Computed values

## am-HfO2 with a surface F concentration of 6.7 at./nm², surface Hf atom (bonded to 3 O and 4 F, and to N of the adsorbate; 2.7 Å below the adsorbate-free surface's top heavy atom) beside intact adsorbed aniline, coverage 0.84 × 10¹⁴ cm⁻²
r2SCAN ΔSCF on r2SCAN+rVV10 geometries results
remark: its lab check passed, but had no case like this; one small patch, and a learned potential made the glass; the surface is metastable, as it has a lower form; less sure for a transition metal in a compound
Hf 4f7/2 binding energy shift relative to the substrate peak: 0.77 eV
initial-state component of the Hf 4f7/2 binding energy shift with respect to the substrate line: 0.61 eV
Hf 4f7/2 XPS shift due to final-state effects, measured from the substrate's own peak: 0.16 eV